Q: What does r²SCAN give for a (100) slab of Zn9Sc2Ca in C2/m (12.8 Å film)?
A: The surface energy is 1.3 J/m².

Task: estimate the r²SCAN result for a (100) slab of CuAgLa2 in Pmn21 (7.0 Å film).
Answer: surface energy 0.9 J/m²